DFT results

crystal & symmetry & theory & remark & result \\
\hline
Ag$_2$CrS$_6$Zr$_2$ & P2/c, no. 13 & r²SCAN & - & largest spin moment within a sphere 2.74 μB \\
Ta3Nb2Ru & Imma & r²SCAN & - & formation energy -0.21 eV/atom \\
Ca$_2$LaZn$_4$ & Immm, no. 71 & r²SCAN & metallic, and in good metals electrons carry most of the heat & bulk over shear modulus 2.21; longitudinal sound speed 3.76 km/s; transverse sound speed 2.00 km/s; mean sound speed 2.23 km/s; Debye temperature 228 K; minimum lattice thermal conductivity 0.51 W/(m K) \\
AlGeI & Cmcm, no. 63 & r2SCAN+rVV10 & - & electron mass within layers 0.22 m_e; electron density of states mass 0.72 m_e; effective density of conduction states at 300 K 1.5e+19 per cm³; distance to the next conduction band 0.42 eV; hole mass 0.34 m_e; hole mass within layers 0.24 m_e \\